DFT results

According to AK13, a neutral Bi monovacancy (site 1 of 2) in Ca8AuBi5 (I-4) (periodic cell with 28 atoms) has a total spin moment per cell of 3.002 μ_B and a max. atomic spin moment ms of 0.101 μ_B.